First-principles data

MnP-type NiSi with Ni substituted on Si sites at the (110) twin boundary, minimum-energy site, area per antisite 0.68 nm² by r2SCAN → nearest-neighbour Ni-Si distance of the antisite atom 2.27 Å, shortest Ni-Ni bond length at the antisite atom 2.44 Å, Bader atomic charge, Ni antisite atom -0.21 e, V<sub>Voronoi</sub> of the Ni antisite atom 11.8 Å³